{"formula": "oxygen vacancy in TiN(001)/monoclinic HfO2(010)/TiN(001) capacitor stack with 3.7 nm⁻² of additional oxygen", "case": "in m-HfO2, 9.2 Å from the outermost atomic plane of the electrode at interface 2, coordinated by 3 Hf, 9.4×10¹³ cm⁻²", "xc": "hybrid DFT (HSE06)", "remark": "one site in one model; the charge is unsure; another charge is nearly as low", "charge state at the electrode's Fermi level [e]": 2}
{"formula": "Cl substituting for O in a stack of amorphous Al2O3 sandwiched between Mo(110) electrodes, with 6.2 nm⁻² of excess O", "case": "8.7 angstrom from the electrode's outer atomic plane at interface no. 1, inside non-crystalline Al2O3, bonding partners 3 Al, 8.9×10¹³ per square centimetre", "xc": "hybrid DFT (HSE06)", "remark": "one site in one model", "charge state at the electrode's Fermi level [e]": 1, "number of Bader electrons that the electrode gains from the defect": 0.48, "length of the Cl atom's shortest bond, to Al [Å]": 2.17, "Bader charge of the Cl atom [e]": -0.85}
{"formula": "V_O in the m-HfO2(010)/W(110) stack (two W(110) electrodes, O excess of 5.6 nm⁻²)", "case": "in m-HfO2, 7.3 Å from the outermost atomic plane of the electrode at interface 2, coordinated by 3 Hf, 9.4×10¹³ cm⁻²", "xc": "hybrid DFT (HSE06)", "remark": "one site in one model; another charge is nearly as low", "charge state at the electrode's Fermi level [e]": 1, "number of Bader electrons that the electrode gains from the defect": 0.40, "shortest distance across the vacancy, Hf-Hf [Å]": 3.44}
{"formula": "Al substituting for Hf in a stack of amorphous HfO2 sandwiched between TaN(001) electrodes, with 4.8 nm⁻² of excess O", "case": "9.7 angstrom from the electrode's outer atomic plane at interface no. 1, inside non-crystalline HfO2, bonding partners 7 O, 8.0×10¹³ per square centimetre", "xc": "DFT (r2SCAN)", "remark": "one site in one model", "charge state at the electrode's Fermi level [e]": -1, "number of Bader electrons that the electrode gains from the defect": -0.46, "Bader charge of the Al atom [e]": 2.59, "length of the Al atom's shortest bond, to O [Å]": 1.84}